{"formula": "Ag2GeS2Te", "sg": "Imm2, No. 44", "case": "(010) slab, 5.9 Å thick", "xc": "r2SCAN+D3(BJ)", "surface energy [J/m2]": 0.42}